Calculated properties

## BaSr2O3 [Immm]
DFT-r2SCAN results
average frequency weighted by the Ba partial VDOS: 104 cm-1
average frequency weighted by the Sr partial VDOS: 136 cm-1
average frequency weighted by the O partial VDOS: 271 cm-1